{"compound": "BaIn2Te2S2 (0 1 1)", "space_group": "Cccm", "method": "band alignment in G0W0 (on r²SCAN's bands)", "ionisation energy by G0W0 [eV]": 6.87, "electron affinity by G0W0 [eV]": 3.87}
{"compound": "Pb3Ti2O7 (1 0 0)", "space_group": "I4/mmm", "system": "against: Si", "method": "band alignment in G0W0 (on r²SCAN's bands)", "remark": "the crystal distorts in a learned potential", "ionisation energy by G0W0 [eV]": 5.50, "electron affinity by G0W0 [eV]": 2.67, "barrier for electrons from silicon by G0W0 [eV]": 1.95, "barrier for holes from silicon by G0W0 [eV]": -0.43, "limiting barrier from silicon by G0W0 [eV]": -0.43}
{"compound": "PbAs2O6", "space_group": "P-31m", "system": "(0001) surface", "method": "band alignment in G0W0 (on r²SCAN's bands)", "ionisation energy by G0W0 [eV]": 6.48, "electron affinity by G0W0 at the most stable face [eV]": 1.81}
{"compound": "Rb2LiYF6 (1 1 1)", "space_group": "Fm-3m", "method": "G0W0@r²SCAN, with the vacuum from r²SCAN", "remark": "about 1.4 eV more on a face of like energy", "ionisation energy by G0W0 [eV]": 10.19, "electron affinity by G0W0 [eV]": -1.38}
{"compound": "Zn4BeS5", "space_group": "I-4m2", "system": "(1110) surface", "method": "band alignment in G0W0 (on r²SCAN's bands)", "ionisation energy by G0W0 [eV]": 7.32, "margin for making hydrogen at pH 7 by G0W0 [eV]": 0.84, "margin for making oxygen at pH 7 by G0W0 [eV]": 2.07, "limiting margin for splitting neutral water by G0W0 at the most stable face [eV]": 0.84}
{"compound": "SnIrSe (0 0 1)", "space_group": "Pbca", "system": "against: InP", "method": "band alignment in G0W0 (on r²SCAN's bands)", "remark": "about 0.6 eV less on a face of like energy", "ionisation energy by G0W0 [eV]": 5.82, "electron affinity by G0W0 [eV]": 4.72, "barrier for holes from InP by G0W0 at the most stable face [eV]": -0.17, "limiting barrier from InP by G0W0 [eV]": -0.19}
{"compound": "CaAg2Se2 (10-11)", "space_group": "P-3m1", "system": "atoms: as cut", "method": "band alignment in G0W0 (on r²SCAN's bands)", "ionisation energy by G0W0 [eV]": 4.98, "electron affinity by G0W0 [eV]": 3.31}
{"compound": "dolomite-type SrSn(BO3)2 (10-14)", "space_group": "R-3", "method": "band alignment in G0W0 (on r²SCAN's bands)", "remark": "about 0.9 eV more on a face of like energy", "ionisation energy by G0W0 [eV]": 8.78, "electron affinity by G0W0 at the most stable face [eV]": 1.77}